Calculated properties

We ran GGA-PBE on a tantalum dopant on a zirconium site (TaZr) in ZrSiC2 (No. 186) (substitution level 1/8) (remark: doubtful: it includes the strain energy of another functional's geometry) and found that its ΔE_sub is 0.57 eV.
We ran r²SCAN on InAl2P2As(11-20) (No. 156) (thickness t = 6.0 Å) and found that its ionization potential (IP) is 5.68 eV.
We ran GGA-PBE on the (110) surface of FeCoB (Fmmm) (3.6 Å film) and found that its N(E) within ~0.2 eV of E_F is 0.803 states/eV per atom, its spin polarisation near the Fermi level is -46.22 % and its maximum site-projected spin moment is 2.566 μ_B.
We ran GLLB-SC on GeBiSbTe4 (No. 160) (remark: doubtful) and found that its electron effective mass is 0.15 m_e.
When Ga3PAsSb(100) (No. 44) (thickness t = 4.0 Å) is calculated with revPBE, the electron affinity (EA) is 3.67 eV.
We ran r²SCAN on Mg substituting for Cd in wurtzite CdS (P63mc) (1 in 18) and found that its cell length a is 4.156 Å, its lattice parameter c is 6.751 Å, its mean dopant–neighbour distance over the 4 closest atoms is 2.462 Å and its per-atom volume change ΔV/V_0 is -0.625 %.
We ran GGA-PBE on a neutral oxygen-site vacancy (VO) in B3 ZnO (32 atoms/cell) and found that its average outward breathing displacement of the defect's nearest neighbours is -0.182 Å and its maximum atomic displacement in the host lattice is 0.182 Å.
When a neutral W vacancy (site 3 of 6) in W6MoN7 (Cm) (42-atom cell, from the pure elements) is calculated with SevenNet-0 (machine-learned potential), the ΔE_f is -0.48 eV.
We ran PBE+D4 on a neutral chlorine-site vacancy (VCl) in a sheet of CdCl2 (with +0.8% equibiaxial in-plane strain applied to a 36-atom cell) (remark: doubtful) and found that its ionization potential (IP) is 5.16 eV.
When the (110) surface of CoNiSi2 (Pmm2) (4.3 Å film) is calculated with LDA (remark: doubtful: it includes the strain energy of another functional's geometry), the surface energy γ is 1.82 J/m2.
We ran GGA-PBEsol on the (10-10) surface of NiFe (R-3m) (5.8 Å film) and found that its magnetic moment per atom is 1.76 Bohr magnetons per atom.
When K6MnCl8 (No. 225) is calculated with PET-OMat-S (machine-learned potential), the compression modulus is 16 GPa.